According to LAK on r2SCAN geometries, an O atom (bonded to 2 In, 1 Ga and 1 Zn at 1.93 to 2.22 Å) in non-crystalline InGaZnO4 formed by cooling at 3 kelvin per picosecond (quenched, defect-free, sample ID 2) (remark: such values missed their lab check; a learned potential made the glass) has a ¹⁷O quadrupole coupling constant (C_Q) of 2.10 MHz.